Simulation summary

Compound; Space group; Theory; Result
La5AuSn2; Pbam; DFT (r2SCAN); "average Bader charge of La 1.21 e; average Bader charge of Au -2.15 e; average Bader charge of Sn -1.95 e"
VSn2; P6_222; DFT (r2SCAN); "average Bader charge of V 0.77 e; average Bader charge of Sn -0.39 e"
L12 VPt3; -; DFT (r2SCAN); "average Bader charge of V 1.40 e; average Bader charge of Pt -0.47 e"
Rb6MgS4; P63mc; r²SCAN+rVV10; "average Bader charge of Rb 0.77 e; average Bader charge of Mg 1.65 e; average Bader charge of S -1.58 e"
Gd2GaSbO7; Imma; DFT (r2SCAN); "average Bader charge of Gd 2.19 e; average Bader charge of Ga 2.01 e; average Bader charge of Sb 3.07 e; average Bader charge of O -1.35 e"
Cs2NaCdF6; Fm-3m; DFT (r2SCAN); "average Bader charge of Cs 0.92 e; average Bader charge of Na 0.91 e; average Bader charge of Cd 1.62 e; average Bader charge of F -0.73 e"
Ca2TaPt4Ga3; P-4m2; DFT (r2SCAN); "average Bader charge of Ca 1.44 e; average Bader charge of Ta 1.34 e; average Bader charge of Pt -1.33 e; average Bader charge of Ga 0.37 e"
CrFeNi3; C2/m; DFT (r2SCAN); "average Bader charge of Cr 0.61 e; average Bader charge of Fe 0.38 e; average Bader charge of Ni -0.33 e"
NaEuGa4; P-6m2; DFT (r2SCAN); "average Bader charge of Na 0.80 e; average Bader charge of Eu 1.24 e; average Bader charge of Ga -0.51 e"
Ba5SrCa2; Pmc2_1; DFT (r2SCAN); "average Bader charge of Ba 0.26 e; average Bader charge of Sr -0.06 e; average Bader charge of Ca -0.62 e"
Ba2AuGaTe5; Cmc21; r²SCAN+rVV10; "average Bader charge of Ba 1.39 e; average Bader charge of Au -0.28 e; average Bader charge of Ga 0.65 e; average Bader charge of Te -0.63 e"
Ba2Sr4Bi3F2; I4/mmm; r²SCAN+rVV10; "average Bader charge of Ba 1.19 e; average Bader charge of Sr 1.39 e; average Bader charge of Bi -2.04 e; average Bader charge of F -0.91 e"
Sr4BiP2; I-42d; r²SCAN+rVV10; "average Bader charge of Sr 1.38 e; average Bader charge of Bi -1.68 e; average Bader charge of P -1.91 e"
Ca2MnPd4As3; P-4m2; DFT (r2SCAN); "average Bader charge of Ca 1.44 e; average Bader charge of Mn 0.82 e; average Bader charge of Pd -0.56 e; average Bader charge of As -0.49 e"
Sr6Ag3Ge5; Cm; DFT (r2SCAN); "average Bader charge of Sr 1.34 e; average Bader charge of Ag -0.61 e; average Bader charge of Ge -1.24 e"
Pr3Si6N11; P4bm; DFT (r2SCAN); "average Bader charge of Pr 2.06 e; average Bader charge of Si 3.18 e; average Bader charge of N -2.30 e"
Ti6Ni7Ga16; Fm-3m; DFT (r2SCAN); "average Bader charge of Ti 1.28 e; average Bader charge of Ni -0.63 e; average Bader charge of Ga -0.20 e"
C15H14N4O; P-1; r²SCAN+rVV10; "average Bader charge of C 0.23 e; average Bader charge of H 0.14 e; average Bader charge of O -1.20 e; average Bader charge of N -1.07 e"
BaSrCuGe2Si; Fmmm; DFT (r2SCAN); "average Bader charge of Ba 1.22 e; average Bader charge of Sr 1.40 e; average Bader charge of Cu -0.40 e; average Bader charge of Ge -0.82 e; average Bader charge of Si -0.58 e"
Ca3Ir4Sn4; I-43m; DFT (r2SCAN); "average Bader charge of Ca 1.43 e; average Bader charge of Ir -1.26 e; average Bader charge of Sn 0.19 e"
BaNiCo2F8; P-1; r²SCAN+U; "average Bader charge of Ba 1.74 e; average Bader charge of Ni 1.51 e; average Bader charge of Co 1.53 e; average Bader charge of F -0.79 e"
V2Cr4Ge3C3; C2/c; DFT (r2SCAN); "average Bader charge of V 1.32 e; average Bader charge of Cr 1.03 e; average Bader charge of Ge -0.64 e; average Bader charge of C -1.62 e"
C14H32N6; P-1; r²SCAN+rVV10; "average Bader charge of C 0.36 e; average Bader charge of H 0.05 e; average Bader charge of N -1.12 e"
Y3Al2Si4; C2/m; DFT (r2SCAN); "average Bader charge of Y 1.56 e; average Bader charge of Al 1.16 e; average Bader charge of Si -1.75 e"
La6ON5; C2/m; DFT (r2SCAN); "average Bader charge of La 1.77 e; average Bader charge of O -1.46 e; average Bader charge of N -1.83 e"
Zr(O2)(SO4); Pnma; DFT (r2SCAN); "average Bader charge of Zr 2.79 e; average Bader charge of S 4.19 e; average Bader charge of O -1.16 e"
HfPd6Al5; Immm; DFT (r2SCAN); "average Bader charge of Hf 1.77 e; average Bader charge of Pd -1.67 e; average Bader charge of Al 1.65 e"
TiNbMn2; P4/mmm; DFT (r2SCAN); "average Bader charge of Ti 1.20 e; average Bader charge of Nb 0.63 e; average Bader charge of Mn -0.91 e"
Ac3Ga5SiO14; P3; DFT (r2SCAN); "average Bader charge of Ga 1.95 e; average Bader charge of Ac 2.35 e; average Bader charge of Si 3.30 e; average Bader charge of O -1.44 e"
C7H12NO5P; P-1; r²SCAN+rVV10; "average Bader charge of C 0.17 e; average Bader charge of H 0.28 e; average Bader charge of P 3.87 e; average Bader charge of O -1.44 e; average Bader charge of N -1.20 e"
NaNiHP2O7; P-1; r²SCAN+U; "average Bader charge of Na 0.90 e; average Bader charge of Ni 1.45 e; average Bader charge of H 0.66 e; average Bader charge of P 3.88 e; average Bader charge of O -1.54 e"
Ca4Ag3; R-3m; DFT (r2SCAN); "average Bader charge of Ca 1.29 e; average Bader charge of Ag -1.72 e"